Calculations on K4H2ClBr in P2/m, monoclinic with WC (remark: doubtful) yield a hole effective mass (harmonic mean over directions) of 3.271 m0.